Computed values

| compound | system | functional | remark | activation enthalpy at 298 K (one step, from separated reactants) [kJ/mol] |
|---|---|---|---|---|
| gas-phase reaction Y(Me-amd)3 + H2O → Y(OH)(Me-amd)2 + HMe-amd | Me-amd: N,N'-dimethylacetamidinato | r2SCAN-D4//PBE0-D3(BJ) | not checked against measurements; the saddle lies below the separated products; the reactants first form a complex; the barrier from the reactants' complex may be much higher | -69.8 |